Calculated properties

Formula, Symmetry, System, Method, Remark, Result, measured
BaGeN, R-3m, -, GGA-PBEsol, -, ΔHf 0.22 eV per atom, -
hexagonal La2O3, -, uniaxial [11-20] strain of +3%, HSE06+BSE, doubtful, binding energy Eb of the lowest-energy direct exciton 0.502 eV; lowest bright exciton energy 4.952 eV; n at 589 nm including e–h interaction 2.201, unstrained La2O3 (P-3m1): refractive index = 2